Computed values

With DFT-PBE, we obtain for SrGaGeH (P3m1, trigonal) (+2% biaxial strain in the (10-10) plane) (remark: doubtful) an average nearest-neighbor distance ⟨d_NN⟩ of 2.165 Å, a minimum first-shell distance around H of 1.815 Å and a longest H–X distance (X = first-shell neighbor) of 1.815 Å.
Calculations on L12 TiZn3 (Pm-3m) with PBEsol+SOC yield a density of states within about 0.2 eV of the Fermi energy of 0.817 states/eV per atom and a mean Fermi velocity ⟨v_F⟩ of 3.475 10⁵ m/s.